Calculated properties

We ran DFT-PBEsol on the (110) surface of InN [F-43m] (7.1 Å film) and found that its IP is 5.35 eV.
We ran DFT-PBEsol on neutral V_Ti in HfSi4Ti [No. 38] (30-atom supercell, referenced to the pure elements) and found that its energy of formation is 2.84 eV.